gaseous Mo(NtBu)F (name: (tert-butylimido)fluoromolybdenum) was studied in binary-encounter-Bethe (BEB) theory on G0W0 levels//ωB97X-D3(BJ) (remark: not checked against measurements), where its total cross section for ionization by electron impact at 10 eV equals 0.341 Å², its total cross section for ionization by electron impact at 12 eV equals 1.16 Å², its total cross section for ionization by electron impact at 15 eV equals 3.16 Å², its total cross section for ionization by electron impact at 20 eV equals 7.58 Å², its total cross section for ionization by electron impact at 30 eV equals 13.8 Å² and its total cross section for ionization by electron impact at 50 eV equals 18.9 Å².
Within binary-encounter-Bethe (BEB) theory on G0W0 levels//ωB97X-D3(BJ), gaseous Zr(vinyl)(NMe2)3 (name: tris(dimethylamido)(vinyl)zirconium) (remark: not checked against measurements) is found to have a total cross section for ionization by electron impact at 10 eV of 1.22 Å², a total cross section for ionization by electron impact at 12 eV of 3.23 Å², a total cross section for ionization by electron impact at 15 eV of 7.05 Å², a total cross section for ionization by electron impact at 20 eV of 15.3 Å², a total cross section for ionization by electron impact at 30 eV of 26.8 Å² and a total cross section for ionization by electron impact at 50 eV of 35.8 Å².
Within binary-encounter-Bethe (BEB) theory on G0W0 levels//ωB97X-D3(BJ), gaseous BiH (name: bismuth monohydride) (remark: not checked against measurements) is found to have a total cross section for ionization by electron impact at 10 eV of 0.544 Å², a total cross section for ionization by electron impact at 12 eV of 1.40 Å², a total cross section for ionization by electron impact at 15 eV of 2.65 Å², a total cross section for ionization by electron impact at 20 eV of 4.07 Å², a total cross section for ionization by electron impact at 30 eV of 5.54 Å² and a total cross section for ionization by electron impact at 50 eV of 6.00 Å².
Within binary-encounter-Bethe (BEB) theory on G0W0 levels//ωB97X-D3(BJ), gaseous SbMe2(SMe) (name: (methanethiolato)dimethylantimony) (remark: not checked against measurements) is found to have a total cross section for ionization by electron impact at 10 eV of 0.626 Å², a total cross section for ionization by electron impact at 12 eV of 1.94 Å², a total cross section for ionization by electron impact at 15 eV of 4.37 Å², a total cross section for ionization by electron impact at 20 eV of 8.99 Å², a total cross section for ionization by electron impact at 30 eV of 14.9 Å² and a total cross section for ionization by electron impact at 50 eV of 18.9 Å².
gaseous CoCl2(C2H4) (name: dichloro(ethylene)cobalt) was studied in binary-encounter-Bethe (BEB) theory on Hartree-Fock orbitals with an ωB97M-V threshold (remark: not checked against measurements), where its total cross section for ionization by electron impact at 10 eV equals 0.00331 Å² and its total cross section for ionization by electron impact at 12 eV equals 0.180 Å².
Within binary-encounter-Bethe (BEB) theory on G0W0 levels//ωB97X-D3(BJ), gaseous AsH2Br (name: bromoarsine) (remark: not checked against measurements) is found to have a total cross section for ionization by electron impact at 10 eV of 0.00104 Å², a total cross section for ionization by electron impact at 12 eV of 0.609 Å², a total cross section for ionization by electron impact at 15 eV of 2.22 Å², a total cross section for ionization by electron impact at 20 eV of 4.66 Å², a total cross section for ionization by electron impact at 30 eV of 7.59 Å² and a total cross section for ionization by electron impact at 50 eV of 9.33 Å².
Within binary-encounter-Bethe (BEB) theory on G0W0 levels//ωB97X-D3(BJ), gaseous TaI5 (name: tantalum pentaiodide) (remark: not checked against measurements) is found to have a total cross section for ionization by electron impact at 10 eV of 1.04 Å², a total cross section for ionization by electron impact at 12 eV of 4.52 Å², a total cross section for ionization by electron impact at 15 eV of 11.5 Å², a total cross section for ionization by electron impact at 20 eV of 20.0 Å², a total cross section for ionization by electron impact at 30 eV of 29.2 Å² and a total cross section for ionization by electron impact at 50 eV of 33.5 Å².
Within binary-encounter-Bethe (BEB) theory on G0W0 levels//ωB97X-D3(BJ), gaseous IrOBr2 (name: dibromooxoiridium) (remark: not checked against measurements) is found to have a total cross section for ionization by electron impact at 10 eV of 0.0691 Å², a total cross section for ionization by electron impact at 12 eV of 0.719 Å², a total cross section for ionization by electron impact at 15 eV of 2.89 Å², a total cross section for ionization by electron impact at 20 eV of 6.58 Å², a total cross section for ionization by electron impact at 30 eV of 11.2 Å² and a total cross section for ionization by electron impact at 50 eV of 14.8 Å².
gaseous MoCl(CO)5 (name: pentacarbonylchloromolybdenum) was studied in binary-encounter-Bethe (BEB) theory on G0W0 levels//ωB97X-D3(BJ) (remark: not checked against measurements), where its total cross section for ionization by electron impact at 10 eV equals 0.599 Å², its total cross section for ionization by electron impact at 12 eV equals 1.77 Å², its total cross section for ionization by electron impact at 15 eV equals 3.82 Å², its total cross section for ionization by electron impact at 20 eV equals 8.16 Å², its total cross section for ionization by electron impact at 30 eV equals 15.6 Å² and its total cross section for ionization by electron impact at 50 eV equals 22.0 Å².
Within binary-encounter-Bethe (BEB) theory on G0W0 levels//ωB97X-D3(BJ), gaseous Bi(SiH3)3 (name: tris(silyl)bismuth) (remark: not checked against measurements) is found to have a total cross section for ionization by electron impact at 10 eV of 0.418 Å², a total cross section for ionization by electron impact at 12 eV of 1.89 Å², a total cross section for ionization by electron impact at 15 eV of 5.34 Å², a total cross section for ionization by electron impact at 20 eV of 10.6 Å², a total cross section for ionization by electron impact at 30 eV of 16.9 Å² and a total cross section for ionization by electron impact at 50 eV of 20.0 Å².
Within binary-encounter-Bethe (BEB) theory on G0W0 levels//ωB97X-D3(BJ), gaseous Si(NH2)(OMe) (name: amido(methoxo)silicon) (remark: not checked against measurements) is found to have a total cross section for ionization by electron impact at 10 eV of 0.193 Å², a total cross section for ionization by electron impact at 12 eV of 0.776 Å², a total cross section for ionization by electron impact at 15 eV of 1.99 Å², a total cross section for ionization by electron impact at 20 eV of 4.29 Å², a total cross section for ionization by electron impact at 30 eV of 7.64 Å² and a total cross section for ionization by electron impact at 50 eV of 10.4 Å².
Within binary-encounter-Bethe (BEB) theory on G0W0 levels//ωB97X-D3(BJ), gaseous IrOCl2 (name: dichlorooxoiridium) (remark: not checked against measurements) is found to have a total cross section for ionization by electron impact at 10 eV of 0.00830 Å², a total cross section for ionization by electron impact at 12 eV of 0.430 Å², a total cross section for ionization by electron impact at 15 eV of 1.86 Å², a total cross section for ionization by electron impact at 20 eV of 5.02 Å², a total cross section for ionization by electron impact at 30 eV of 9.29 Å² and a total cross section for ionization by electron impact at 50 eV of 12.8 Å².
gaseous MgH(OiPr) (name: hydrido(isopropoxo)magnesium) was studied in binary-encounter-Bethe (BEB) theory on Hartree-Fock orbitals with an ωB97M-V threshold (remark: not checked against measurements), where its total cross section for ionization by electron impact at 10 eV equals 0.0806 Å², its total cross section for ionization by electron impact at 12 eV equals 0.612 Å² and its total cross section for ionization by electron impact at 15 eV equals 1.98 Å².
gaseous WClBr4 (name: tetrabromochlorotungsten) was studied in binary-encounter-Bethe (BEB) theory on G0W0 levels//ωB97X-D3(BJ) (remark: not checked against measurements), where its total cross section for ionization by electron impact at 10 eV equals 0.144 Å², its total cross section for ionization by electron impact at 12 eV equals 1.63 Å², its total cross section for ionization by electron impact at 15 eV equals 5.73 Å², its total cross section for ionization by electron impact at 20 eV equals 12.4 Å², its total cross section for ionization by electron impact at 30 eV equals 20.3 Å² and its total cross section for ionization by electron impact at 50 eV equals 25.4 Å².
gaseous Ta(SH)5 (name: pentakis(sulfanyl)tantalum) was studied in binary-encounter-Bethe (BEB) theory on G0W0 levels//ωB97X-D3(BJ) (remark: not checked against measurements), where its total cross section for ionization by electron impact at 10 eV equals 0.118 Å², its total cross section for ionization by electron impact at 12 eV equals 2.03 Å², its total cross section for ionization by electron impact at 15 eV equals 6.30 Å², its total cross section for ionization by electron impact at 20 eV equals 13.0 Å², its total cross section for ionization by electron impact at 30 eV equals 21.2 Å² and its total cross section for ionization by electron impact at 50 eV equals 26.2 Å².
Within binary-encounter-Bethe (BEB) theory on Hartree-Fock orbitals with an ωB97M-V threshold, gaseous TiClI (name: chloroiodotitanium) (remark: not checked against measurements) is found to have a total cross section for ionization by electron impact at 10 eV of 0.133 Å², a total cross section for ionization by electron impact at 12 eV of 1.02 Å², a total cross section for ionization by electron impact at 15 eV of 3.19 Å², a total cross section for ionization by electron impact at 20 eV of 6.28 Å², a total cross section for ionization by electron impact at 30 eV of 9.67 Å² and a total cross section for ionization by electron impact at 50 eV of 11.8 Å².